Calculated properties

According to r2SCAN+rVV10, C12H12Br2Cl2CuN2 (space group P-1) has an energy above hull of 234 meV/atom, a cohesive energy of 4.63 eV/atom and a density of 2.17 g/cm³.